| compound | case | method | remark | initial-state O 1s binding-energy shift (relative to its element's mean in the defect-free film) [eV] | initial-state O 1s binding-energy shift (relative to the same atom without the defect) [eV] |
|---|---|---|---|---|---|
| amorphous InGaZnO4 of low density (5.24 g/cm³) | O atom (bonded to 2 In and 1 Zn; 3.38 Å from the defect) at an O vacancy holding one H (charge +1; as H on metal; the missing O was bonded to 2 Ga and 1 Zn; nearest metals Ga at 1.8 Å, Ga at 1.9 Å, Zn at 2.6 Å, Zn at 3.0 Å and Zn at 3.2 Å) | r²SCAN | not checked against measurements; a learned potential made the glass; without the cell's charged background, about 0.2 eV higher per unit of positive charge; with the core hole its sign may differ | -0.92 | 0.09 |